* KLiCrO4 (No. 33): DFT (r2SCAN) ∂E_g/∂p -14.6 meV/GPa, calculated slope of E_g versus the natural logarithm of volume 0.45 eV, calculated logarithmic volume derivative of the minimum direct bandgap 0.43 eV, hydrostatic bulk modulus 30.7 GPa